ZrIrGa₅ (P4/mmm, #123) by HSE06 -> electronic DOS in a window of about ±0.4 eV centered on the Fermi energy 0.302 states/eV per atom
Ta₆WMo₅ (C2/m, #12), substitutional hafnium impurity at the molybdenum site (Hf_Mo) (site 3 of 3), 1 in 10 by HSE12s -> electronic DOS in a window of about ±0.4 eV centered on the Fermi energy 0.675 states/eV per atom
In₂SeS, neutral vacant selenium site (Va_Se) in a sheet, 32-atom cell, from the pure elements by r2SCAN -> formation enthalpy 2.52 eV
Sc3Sb2Te (C2/m) by PET-MAD-S 1.6 (machine-learned potential) -> bulk modulus B 63 GPa
Na3Cu3P2Se4S4 (P1) by PBEsol -> average volume per atom 21.6 Å3/atom
Ru₂IrCuAl₂ (P4/mmm, #123) by LDA (remark: doubtful: it includes the strain energy of another functional's geometry) -> heat of formation -0.35 eV per atom
Sr₅CaZn₆ (C2/m, #12) by PBEsol -> electronic DOS in a window of about ±0.4 eV centered on the Fermi energy 0.687 states/eV per atom
Ca₂Pd₂Si (Fdd2, #43), substitutional tantalum impurity at the calcium site (Ta_Ca), 1 in 12 by r2SCAN -> length of lattice vector a 9.822 angstrom, unit-cell edge length b 15.16 angstrom, c-axis lattice parameter 5.574 angstrom, avg. dopant–NN distance (15 neighbors) 3.239 angstrom, volumetric strain based on volume per atom -1.282 %